Computed values

- Pb2FeTaO6 (space group R3): a switching path (energies and Berry phases in r2SCAN+U) ideal polarisation reversal field 2.0 MV/cm